First-principles data

| formula | case | functional | remark | r(Ni–C) of the scissile bond [Å] | Mayer bond order of the Ni–C bond broken in the reaction | r(Al–Cl) of the scissile bond [Å] | Mayer bond order of the Al–Cl bond broken in the reaction | Ni-Cl bond distance (bond that forms during the reaction) [Å] | Mayer bond order for the nickel–chlorine bond established in the course of the reaction |
|---|---|---|---|---|---|---|---|---|---|
| the transition state of the gas-phase ligand exchange NiCp(NO) + AlCl3 → NiCl(NO) + AlCpCl2 | singlet path, step 1 of 2 | ωB97X-D3(BJ) | spin-contaminated | 2.14 | 1.62 | 2.12 | 1.08 | 3.01 | 0.10 |